Calculated properties

formula; space group; functional; result
Sr2Ag3In; Cm; DFT-r2SCAN; "number of 4d electrons per silver atom in filled states 9.9; normalized first moment of the occupied Ag 4d projected density of states about E_F -4.86 eV; number of 5s electrons per indium atom in filled states 1.6; normalized first moment of the occupied In 5s projected density of states about E_F -5.47 eV; number of 5p electrons per indium atom in filled states 3.0; normalized first moment of the occupied In 5p projected density of states about E_F -1.71 eV"
MgAuZn2; I-4m2; DFT-r2SCAN; "Im ε_inter at ħω = 0.5 eV 47; Im ε_inter at ħω = 0.75 eV 97; Im ε_inter at ħω = 1 eV 85; Im ε_inter at ħω = 1.25 eV 45; Im ε_inter at ħω = 1.5 eV 29; Im ε_inter at ħω = 2 eV 22"
NdNi2In; Pmma; DFT-r2SCAN; "volume-specific absorption cross-section σ_abs/V of a small sphere in H₂O (400–700 nm) 18 μm²/μm³; volume-specific absorption cross-section σ_abs/V of a small sphere in H₂O (700–1350 nm) 5.4 μm²/μm³"
La3Au4Si4; Immm; DFT-r2SCAN; atomic volume 21.6 Å³/atom